Simulation summary

TaNbCSe2 (Cm) was studied in HSE06+D3(BJ), where its ΔHf equals -0.94 eV/atom.

Within r2SCAN+D3(BJ)-ATM, Zr2N2O (#139) is found to have a ΔHf of -2.36 eV/atom.

FeIr2Rh (I-4m2) was studied in DFT-PBEsol, where its ΔHf equals -0.05 eV/atom.

Within r2SCAN+rVV10, CdHg2SeO6 (#2) is found to have a ΔHf of -0.82 eV/atom.

Within DFT-r2SCAN, CuGa2AsSe2 (#36) is found to have a ΔHf of -0.44 eV/atom.

Within DFT-HSE06, Ti6In2N (#225) (remark: doubtful: it includes the strain energy of another functional's geometry) is found to have a ΔHf of -0.56 eV/atom.

Mg4AgGa5 (#123) was studied in BEEF-vdW (remark: doubtful: it includes the strain energy of another functional's geometry), where its ΔHf equals -0.09 eV/atom.

Within GAM, CoPdZn2 (#123) (remark: doubtful: it includes the strain energy of another functional's geometry) is found to have a ΔHf of -0.21 eV/atom.

Within DFT-PBEsol, ordered K1.5Rb0.5Al2As2O (#1) is found to have a ΔHf of -1.15 eV/atom.

Within BEEF-vdW, Y4As2SbBi (#10) (remark: doubtful: it includes the strain energy of another functional's geometry) is found to have a ΔHf of -1.24 eV/atom.

CaMg4NbO6 (C2/m) was studied in WC (remark: doubtful: it includes the strain energy of another functional's geometry), where its ΔHf equals -2.49 eV/atom.

A nanosheet of Mg2SeI2 (#164) (1 layer) was studied in SCAN+rVV10, where its ΔHf equals -1.38 eV/atom.

Within r2SCAN-L, Pt2Pd12CdAg (#139) (remark: doubtful: it includes the strain energy of another functional's geometry) is found to have a ΔHf of -0.08 eV/atom.

Within BEEF-vdW, ordered Hf1.5Zr0.5NiGeSi (#8) (remark: doubtful: it includes the strain energy of another functional's geometry) is found to have a ΔHf of -0.77 eV/atom.

Within DFT-PBEsol, Mo2CrRuN4 (#156) is found to have a ΔHf of -0.34 eV/atom.

Within r2SCAN+D3(BJ)+SOC, MgI2 (#156) is found to have a ΔHf of -1.46 eV/atom. Measurements on MgI2 (hexagonal, P-3m1) find a formation enthalpy of -366.9 kJ/mol, or -1.268 eV/atom (298 K).

Within rev-vdW-DF2, TiSn3S7Se (#6) is found to have a ΔHf of -0.68 eV/atom.

Within DFT (LDA), La2Y2Zn3Ga (R3m) (remark: doubtful: it includes the strain energy of another functional's geometry) is found to have a ΔHf of -0.36 eV/atom.

Within DFT (LDA), Zr3FeCo2Ga3 (#189) (remark: doubtful: it includes the strain energy of another functional's geometry) is found to have a ΔHf of -0.60 eV/atom.

Within PET-OMat-S (machine-learned potential), AgAlSSe (Cc) is found to have a ΔHf of -0.69 eV/atom.

ordered InSe0.5S0.5 (#44) was studied in PBEsol+D3(BJ) (remark: doubtful: it includes the strain energy of another functional's geometry), where its ΔHf equals -0.52 eV/atom.

Within TM, Ir3ZnGa2 (#123) (remark: doubtful: it includes the strain energy of another functional's geometry) is found to have a ΔHf of -0.44 eV/atom.

ZrPtSSe3 (#8) was studied in PET-OMat-S+D3(BJ) (machine-learned potential), where its ΔHf equals -0.82 eV/atom.

Mg4IrPdGe2 (#187) was studied in TM, where its ΔHf equals -0.45 eV/atom.

PbSbO2I (#63) was studied in DFT-r2SCAN, where its ΔHf equals -1.27 eV/atom.

Within DFT-r2SCAN, Co4In3Sn4Pb (#38) is found to have a ΔHf of 0.13 eV/atom.

Within r2SCAN+SOC, In3Al2N4As (R3m) (remark: doubtful: it includes the strain energy of another functional's geometry) is found to have a ΔHf of -0.39 eV/atom.

NaLiB12C2 (Pm) was studied in WC (remark: doubtful: it includes the strain energy of another functional's geometry), where its ΔHf equals -0.16 eV/atom.

BaSr2Te3 (#15) was studied in DFT-PBEsol, where its ΔHf equals -1.75 eV/atom.

Within PBEsol+D3, Au2HgSiSTe3 (#8) (remark: doubtful: it includes the strain energy of another functional's geometry) is found to have a ΔHf of -0.06 eV/atom.

YNbSn (#129) was studied in rev-vdW-DF2 (remark: doubtful: it includes the strain energy of another functional's geometry), where its ΔHf equals -0.39 eV/atom.

Within SOGGA, ordered WSe1.5Te0.5 (#6) (remark: doubtful: it includes the strain energy of another functional's geometry) is found to have a ΔHf of -0.39 eV/atom.